Computed values

YNbO4 [P21/c], +2.4% biaxial strain in the (001) plane, other dimensions held
functional: DFT-r2SCAN
mean distance to the nearest neighbour: 2.029 Å
shortest distance from Y to its first shell of neighbours: 2.253 Å
longest distance from Y to its first shell of neighbours: 2.388 Å

WTi3Se5Te3 [P3m1], at 1 GPa
functional: rVV10
change in volume: -2.522 %